DFT results

LDA predicts that CsCl-type cobalt aluminide has a density of states within about 0.2 eV of the Fermi level of 0.413 states/eV per atom and a mean Fermi velocity of 2.968 10⁵ m/s.